{"compound": "amorphous indium-gallium oxide (1:5 In:Ga)", "system": "O atom (neighbours Ga at 1.88 Å (which has 5 O), Ga at 1.92 Å (5 O), Ga at 1.92 Å (5 O)), defect-free, melt-quenched sample 7, broadened by 1 eV, energy scale aligned to the experimental peak of ZnO", "method": "r²SCAN with a full core hole", "remark": "not checked against measurements; a learned potential made the glass", "cross section at the 1st of 3 maxima in the O K-edge NEXAFS spectrum [Mb]": 1.21, "σ_abs at O K-edge peak 2 of 3 [Mb]": 1.09, "σ_abs at the 3rd of 3 O K-edge peaks [Mb]": 0.53}
{"compound": "amorphous Ga-Zn oxide (Ga:Zn = 5:1)", "system": "O atom (of a hydroxyl; neighbours Zn at 1.98 Å (which has 5 O), Ga at 2.11 Å (5 O), Ga at 2.18 Å (5 O); H at 0.969 Å; 0.97 Å from the defect) at interstitial H (charge +1; as a hydroxyl; nearest metals Ga at 2.4 Å, Zn at 2.4 Å, Ga at 2.6 Å, Ga at 3.1 Å and Ga at 3.2 Å), 1 eV broadening, energy scale calibrated to ZnO's measured peak", "method": "r²SCAN with a full core hole", "remark": "not checked against measurements; a learned potential made the glass", "cross section at the 1st of 2 maxima in the O K-edge NEXAFS spectrum [Mb]": 1.64, "σ_abs at O K-edge peak 2 of 2 [Mb]": 0.86}
{"compound": "amorphous gallium-zinc oxide (1:5 Ga:Zn)", "system": "O atom (of a hydroxyl; neighbours Zn at 2.01 Å (which has 4 O), Zn at 2.06 Å (4 O), Zn at 2.10 Å (4 O); H at 0.968 Å; 0.97 Å from the defect) at interstitial H (charge +1; as a hydroxyl; nearest metals Zn at 2.6 Å, Zn at 2.6 Å, Zn at 2.7 Å, Zn at 3.1 Å and Ga at 3.4 Å), smeared by 1 eV, energy axis anchored to the peak position measured for ZnO", "method": "r²SCAN with a full core hole", "remark": "not checked against measurements; a learned potential made the glass; includes a lasting rearrangement of the glass", "cross section at the 1st of 3 maxima in the O K-edge NEXAFS spectrum [Mb]": 1.49, "σ_abs at O K-edge peak 2 of 3 [Mb]": 0.79, "σ_abs at the 3rd of 3 O K-edge peaks [Mb]": 0.57}
{"compound": "a-InGaZnO4 (cooling rate 3 K/ps)", "system": "O atom (neighbours Ga at 1.85 Å (which has 4 O), Ga at 1.88 Å (4 O), Ga at 1.89 Å (4 O)), defect-free, melt-quenched sample 5, broadened by 1 eV, energy scale aligned to the experimental peak of ZnO", "method": "r²SCAN with half a core hole", "remark": "not checked against measurements; a learned potential made the glass", "absorption cross-section at the only O K-edge peak [Mb]": 1.33}
{"compound": "amorphous gallium-zinc oxide (2:1 Ga:Zn)", "system": "O atom (neighbours Ga at 1.87 Å (which has 4 O), Ga at 1.89 Å (4 O), Zn at 1.99 Å (4 O)), defect-free, melt-quenched sample 8, broadened by 1 eV, energy scale aligned to the experimental peak of ZnO", "method": "LAK with a full core hole on r²SCAN geometries", "remark": "not checked against measurements; a learned potential made the glass", "cross section at the 1st of 2 maxima in the O K-edge NEXAFS spectrum [Mb]": 1.30, "σ_abs at O K-edge peak 2 of 2 [Mb]": 0.54}
{"compound": "amorphous indium-zinc oxide (2:1 In:Zn)", "system": "O atom (of a hydroxyl; neighbours In at 2.22 Å (which has 6 O), In at 2.25 Å (6 O), In at 2.37 Å (6 O); H at 0.983 Å; 0.98 Å from the defect) at interstitial H (charge +1; as a hydroxyl; nearest metals In at 2.7 Å, In at 2.8 Å, Zn at 2.8 Å, In at 2.9 Å and In at 3.1 Å), smeared by 1 eV, energy axis anchored to the peak position measured for ZnO", "method": "r²SCAN with a full core hole", "remark": "not checked against measurements; a learned potential made the glass", "cross section at the 1st of 2 maxima in the O K-edge NEXAFS spectrum [Mb]": 1.06, "σ_abs at O K-edge peak 2 of 2 [Mb]": 1.28}
{"compound": "amorphous gallium-zinc oxide (1:1 Ga:Zn)", "system": "O atom (neighbours Ga at 1.83 Å (which has 4 O), Zn at 1.87 Å (4 O), Zn at 1.91 Å (4 O)), defect-free, melt-quenched sample 3, broadened by 1 eV, energy scale aligned to the experimental peak of ZnO", "method": "r²SCAN with a full core hole", "remark": "not checked against measurements; a learned potential made the glass", "cross section at the 1st of 3 maxima in the O K-edge NEXAFS spectrum [Mb]": 1.18, "σ_abs at O K-edge peak 2 of 3 [Mb]": 0.62, "σ_abs at the 3rd of 3 O K-edge peaks [Mb]": 0.41}